Simulation summary

HSE12s predicts that the (100) surface of Co$_4$PtNi$_8$ [C2/m, monoclinic] (7.8 Å film) (remark: doubtful: it includes the strain energy of another functional's geometry) has a γ$_{surf}$ of 1.0 J/m2.

DFT (r2SCAN) predicts that the (100) surface of CaTiIr$_2$Ge [I-4m2, tetragonal] (8.1 Å film) has an E$_{vac}$ − E$_F$ of 3.7 eV.

DFT (r2SCAN) gives a neutral Sb vacancy (site 4 of 4) in In2Al5Sb7 [I-4m2] (28-atom cell, from the pure elements) an energy of formation of 3.4 eV.

DFT (r2SCAN) predicts that the (10-10) surface of Sc2Zr3N4 [P-3m1] (8.3 Å film) has an E$_{vac}$ − E$_F$ of 3.5 eV.

r²SCAN+SOC gives the (100) surface of Zr$_3$NbBi [C2/m, monoclinic] (10.9 Å film) an average DOS within approximately ±0.2 eV of the Fermi level of 0.999 states/eV per atom.

SG4 gives a (100)-oriented slab of SrPd$_4$Si$_4$ (about 8 Å thick (on the ordered crystal's own axes), with Cu for the outermost Pd) an average DOS within approximately ±0.2 eV of the Fermi level of 0.324 states/eV per atom.

DFT-PBEsol gives the (11-20) surface of La$_2$Rh [R-3m, rhombohedral] (4.2 Å film) a theoretical E$_g$ of 0.0 eV.

DFT (r2SCAN) gives Y$_5$InSe$_4$ [I4/m, tetragonal] a lattice parameter a of 9.286 Å, a lattice parameter c of 5.859 Å, a crystal density of 5.753 g cm⁻³, an average distance from each atom to its closest neighbor of 2.917 Å and a shortest interatomic distance d$_{min}$ of 2.914 Å.

DD-r²SCANH predicts that La substituting for Sr in tetragonal SrTiO3 [I4/mcm] (1 in 8) (remark: doubtful) has a total spin moment per cell of 0.500 μ_B and a largest on-site spin moment of 0.055 μ_B.

PBEsol+DMFT predicts that the (110) surface of Pd$_2$Ni$_2$Zn$_3$ [R-3m, rhombohedral] (10.5 Å film) has a largest paramagnetic-state d-shell local moment at long times of 0.141 μ_B, a largest equal-time local magnetic moment of any d shell of 0.938 μ_B and a quasiparticle mass enhancement of 1.365.

HISS predicts that a Re$_{Ag}$ center in AgNCO [P2$_1$/m, monoclinic] (1 in 8) (remark: doubtful: the result may have an error that comes from the set-up or the analysis) has a largest on-site spin moment of 2.158 μ_B.

DFT-PBEsol gives AlGa7C6 [Pm] (remark: doubtful: it relaxed to a cell whose proportions differ from the given one's by over 8%) a hole effective mass (harmonic mean over directions) of 0.416 m_e, a median photon energy of the optical transitions of 4.630 eV and an enthalpy of mixing ΔH$_{mix}$ from the R-3m end members Al$_4$C$_3$ and Ga$_4$C$_3$ of 6.660 meV per atom.